First-principles data

With DFT-PBEsol, we obtain for the Cd3ZnS3Te (010) surface (Cm) (10.3 Å thick film) a specific surface energy of 0.24 J m-2.
Calculations on the Pt4AgCu5 (101) surface (P4/mmm) (10.8 Å thick film) with HISS yield a computed energy gap of 0.00 eV.
With PBEsol+DMFT, we obtain for Ti substituting for V (7-fold site) in NiV2O6 (Amm2) (1 in 8) a largest lasting magnetic moment of any d shell in the paramagnetic regime of 1.799 μB and a maximum short-time (τ = 0) d-shell moment of 1.864 μB.
Calculations on a neutral lithium-on-tellurium antisite defect in Li3HTeO4 (P2_1/m) (calculated in a cell of 36 atoms) with r2SCAN+D3(BJ) yield a net spin magnetic moment per cell of 3 μB and a maximum spin magnetic moment on a single atom of 0.929 μB.
Calculations on the TiV3 (001) surface (Cmcm) (10.5 Å thick film) with vdW-DF-C09 yield a DOS near EF (about ±0.2 eV) of 1.608 states/eV per atom.
With DFT-r2SCAN, we obtain for Cu substituting for Ni (6-fold site) in MnNi5Se8 (I-4m2) (1 in 10) (remark: doubtful) a DOS near EF (about ±0.4 eV) of 0.536 states/eV per atom, a spin polarization around the Fermi energy of -31.21 %, a net spin magnetic moment per cell of 3.992 μB and a maximum spin magnetic moment on a single atom of 3.836 μB.
Calculations on the MnCo5 (101) surface (P4/mmm) (4.7 Å thick film) with DFT-PBEsol yield a specific surface energy of 3.01 J m-2.
Calculations on the YSc2Al6 (10-10) surface (P6/mmm) (13.4 Å thick film) with DFT (LDA) yield a DOS near EF (about ±0.2 eV) of 0.563 states/eV per atom.